HSE06 predicts that conduction electrons in hexagonal CsSmO2 (P6_3/mmc) has a Seebeck coefficient at 600 K and a carrier concentration of 1e+18 cm⁻³ of -605 μV K⁻¹, a Seebeck coefficient at 600 K and a carrier concentration of 1e+19 cm⁻³ of -408 μV K⁻¹, a Seebeck coefficient at 600 K and a carrier concentration of 1e+20 cm⁻³ of -218 μV K⁻¹ and a Seebeck coefficient at 600 K and a carrier concentration of 1e+21 cm⁻³ of -69 μV K⁻¹.
r2SCAN and PBEsol+U gives Zn2Fe2OTe3 (P-4m2) a clamped-ion dielectric permittivity ε(∞) of 10.6, an ionic dielectric constant ε_ion of 7.93, an index of refraction (n) of 3.25, an optical birefringence of 0.028, a reflectance R (hν < E_g) of 0.281 and an α_el of 33.3 Å³ per formula unit.